Simulation summary

Formula; Symmetry; Case; Method; Result
SrNiGe₂; R3̄m; -; r2SCAN; electronic density of states near the Fermi level (within about 0.4 eV) 0.325 states/eV per atom
Mn3Fe2Ge3; P63/mcm; Os substituting for Fe, 1 in 8; LDA; "electronic density of states near the Fermi level (within about 0.4 eV) 0.817 states/eV per atom; spin polarization near EF -49.77 %; net μ_spin per cell 48.85 Bohr magnetons; maximum spin magnetic moment on a single atom 3.138 Bohr magnetons"
VMn5Ga4; P4/mmm; -; PET-OMat-S (machine-learned potential); "isotropic shear modulus μ (Hill approximation) 52.13 GPa; Hill Young's modulus EH 132.8 GPa; C11 199.7 GPa; C12 59.03 GPa; C13 79.21 GPa; C33 97.60 GPa"
D03 Fe₃Ge; -; -; r2SCAN+rVV10; theoretical bandgap 0.00 eV